First-principles data

Lu/Ta co-substituted rutile TiO2 (1 Lu and 1 Ta per 16 f.u., each replacing one Ti), lowest-energy configuration found, relaxed at zero stress, space group Cm, ideal rutile axes a ≤ b, single domain, clamped, 0 K
functional: DFT (LDA)
remark: the same calculation in r2SCAN+rVV10 missed its lab check; the rutile cell can't hold a distortion that may lower it; functionals disagree on how polar it is; the cell is polar, so this may be a frozen ferroelectric's response; undoped rutile TiO2 comes out much too soft
differential permittivity along b averaged over fields from −1 to +1 MV/cm: 178
induced polarization along b at 1 MV/cm (stiffer sense): 15.54 μC/cm2
charged energy density for a b-axis field of 1 MV/cm with the dielectrically stiffer polarity: 6.69 J/cm³
induced polarization ΔP at E = 1 MV/cm in the more polarizable sense of b: 15.89 μC/cm2
stored energy density ∫E dP from 0 to 1 MV/cm along b, on the softer side of the P–E curve: 6.88 J/cm³

anatase TiO2 with 1 B for Ti and 1 interstitial H in 16 formula units, lowest arrangement found, stress-free, space group P1, the ideal anatase cell's axes a ≤ b, single domain at 0 K and fixed strain
functional: DFT (LDA)
remark: the same calculation in r2SCAN+rVV10 missed its lab check
dielectric constant along a between fields of ±1 MV/cm: 48.7
induced polarization P_ind (1 MV/cm, E ∥ a): 4.23 μC/cm2
a-axis stored energy density U at 1 MV/cm: 2.11 J/cm³

rock-salt MgO co-substituted with 2 B at Mg sites and 2 N at O sites in 16 formula units, lowest arrangement found, stress-free, space group Cc, pseudocubic axes a ≤ b ≤ c, single domain at 0 K and fixed strain
functional: DFT-PBEsol
remark: not checked against measurements; the rock-salt cell is probably only metastable; r2SCAN+rVV10 misses the rise in permittivity seen in real (Be,Mg)O films
effective k value along c over ±1 MV/cm: 11.1
ΔP_c at 1 MV/cm: 0.89 μC/cm2
c-axis energy storage density (ESD) at 1 MV/cm: 0.45 J/cm³

rutile TiO2 with 1 In for Ti and 1 Ta for Ti in 16 formula units, lowest arrangement found, stress-free, space group Cm, the ideal rutile cell's axes a ≤ b, single domain at 0 K and fixed strain
functional: r2SCAN+rVV10 with PBEsol's Born charges and ε∞
remark: this method missed its lab check; the rutile cell can't hold a distortion that may lower it; functionals disagree on how polar it is; the cell is polar, so this may be a frozen ferroelectric's response; undoped rutile TiO2 comes out much too soft
differential permittivity along b averaged over fields from −1 to +1 MV/cm: 198
induced polarization along b at 1 MV/cm (stiffer sense): 17.41 μC/cm2
charged energy density for a b-axis field of 1 MV/cm with the dielectrically stiffer polarity: 6.93 J/cm³
induced polarization ΔP at E = 1 MV/cm in the more polarizable sense of b: 17.47 μC/cm2
stored energy density ∫E dP from 0 to 1 MV/cm along b, on the softer side of the P–E curve: 6.93 J/cm³